Computed values

Crystal & Theory & Remark & Result \\
\hline
surface reaction cyclo[CH2CHCHCHCHCH](ads) → C6H6(ads) + H(ads) on Ru(10-11) & RPBE//rev-vdW-DF2 & the saddle is mainly another motion than the bond's breaking & activation energy from the adsorbed reactant 0.42 eV \\
the gas-phase dissociative ionization e⁻ + HfCp(NH2) → HfCp + NH2⁺ + 2 e⁻ & PBE0-D3(BJ)//ωB97X-D3(BJ) & not checked against measurements & thermochemical reaction threshold ΔE(0 K) 15.51 eV \\
cyclo[CH(SiCl2)CHCHCHCH] adsorbed on Ru/Si-terminated CsCl-type RuSi(110) & rev-vdW-DF2 & - & shortest Cl-Ru distance (adsorbate Cl, surface Ru) 2.62 Å; shortest Si-Ru distance (adsorbate Si, surface Ru) 2.36 Å; shortest bond from adsorbate Si to surface Si 2.81 Å; shortest C-Ru distance (adsorbate C, surface Ru) 2.27 Å; d_max(Cl-Si) within the adsorbate 2.20 Å; silicon–carbon bond length in the adsorbate 1.94 Å \\
gas-phase dissociative electron attachment e⁻ + HfCl2(OtBu) → HfCl2 + OtBu⁻ & B2GP-PLYP-D3(BJ)//ωB97X-D3(BJ) & not checked against measurements; spin-contaminated & thermochemical reaction threshold ΔE(0 K) 3.73 eV \\